Simulation summary

Formula & Case & Theory & Remark & Result \\
\hline
formation of Mo(NH$_2$)I$_3$* and I* from Mo(NH$_2$)I$_4$* on the Mo/N-terminated β-Mo$_2$N(001) slab & - & r2SCAN+rVV10//rev-vdW-DF2 & the same calculation in rev-vdW-DF2 missed its lab check; close to its periodic image, so may depend on the cell's size; may include the slab's own magnetism; no saddle, as the path falls straight to the products; the top lies below the separated reactants or products & energy of the proposed path's top above the adsorbed reactant -0.10 eV \\
elementary step Ta(NH$_2$)(HF)F$_4$(ad) → Ta(NH$_2$)F$_4$(ad) + HF(ad) on ε-TaN(10$\bar{1}$1) terminated by N atoms & - & rev-vdW-DF2 & this method missed its lab check; freeing the products takes more than this barrier; no saddle was found on the path; a reactant or product has no intact minimum & energy of the proposed path's top above the adsorbed reactant 0.01 eV \\
surface reaction SiCl$_2$N(CH$_3$)$_2$_ads → SiClN(CH$_3$)$_2$_ads + Cl_ads on tetragonal MoSi$_2$(110) terminated by both Mo and Si atoms & - & r2SCAN+rVV10//rev-vdW-DF2 & the same calculation in rev-vdW-DF2 missed its lab check; no saddle was found on the path & energy of the proposed path's top above the adsorbed reactant 0.27 eV \\
reaction Al(C2H5)2(Cp)* → Al(C2H5)2* + (Cp)* on Al-terminated NiAl(100) & - & RPBE//rev-vdW-DF2 & an adsorbate's ring lies on the surface, and has nearly left its metal; no saddle was found on the path & energy of the proposed path's top above the adsorbed reactant 0.04 eV \\
dissociation of adsorbed RhCl(CO)$_2$ into adsorbed Rh(CO)$_2$ and Cl on Cl-precovered Rh(211) (5.6 Cl atoms per nm²) & in-plane cell area 1.07 nm² & RPBE//rev-vdW-DF2 & the layer rearranges into a higher form than its reference, and a lower one may exist; no saddle, and the path may rise further & energy of the proposed path's top above the adsorbed reactant 0.29 eV \\
the reaction SiCl4* → SiCl3* + Cl* on Si-terminated Mo3Si(110) precovered with 14.8 F per nm² & 1.35 nm² cell & RPBE//rev-vdW-DF2 & the surface itself rearranges; the layer has a lower arrangement that the search missed; the barrier may be too high, as the path starts above the reactants' lowest state; the layer rearranges into a higher form than its reference, and a lower one may exist; may include a further rebuilding of the surface; no saddle was found on the path; the reactant is unbound in this method, so this means little & energy of the proposed path's top above the adsorbed reactant 3.51 eV \\
Si$_2$H$_6$(a) → 2 SiH$_3$(a) over the Si/Ti-terminated Ti$_5$Si$_3$(0001) facet & - & optB88-vdW//rev-vdW-DF2 & the same calculation in rev-vdW-DF2 missed its lab check; the program warned about an electronic state; it probably has a faster way to split; no saddle, as the path falls straight to the products & energy of the proposed path's top above the adsorbed reactant 0.01 eV; energy of the proposed path's top relative to the gas-phase reactant -2.41 eV \\
the reaction SiH2(CH3)2* → SiH(CH3)2* + H* on Co(0001) & - & optB88-vdW//rev-vdW-DF2 & the same calculation in rev-vdW-DF2 missed its lab check; it probably has a faster way to split; no saddle was found on the path; further bonds break past the saddle & energy of the proposed path's top above the adsorbed reactant 0.00 eV; energy of the proposed path's top relative to the gas-phase reactant -0.39 eV \\